formula, case, method, remark, IR intensity per cell with the field normal to the surface [km/mol]
α-cristobalite SiO2(101) with 4.9 single silanols per nm², "band of the antisymmetric deformation of CH3 bonded to Al (6 modes per cell) at the reacting site after the step O-SiMe3* + [AlMe2(OiPr)]2 → O-Al2Me3(OiPr)2* + SiMe4 (earlier: SiMe3(NMe2) binds at O-H and loses NMe2 as HNMe2), 1.6 nm² cell", rev-vdW-DF2, not checked against measurements; the product may have lower forms, 2.5
"hydroxylated α-Al2O3(0001), with 15.3 bridging OH per nm²", "band of the scissor of CH2 bonded to C and Ru (one mode per cell) at the reacting site after the step Ru(dmbd)(CO)3 → Ru(dmbd)(CO)2* + CO (dmbd = 2,3-dimethylbutadiene), 1.4 nm² cell", r2SCAN+rVV10, not checked against measurements; the product may have lower forms, 2.6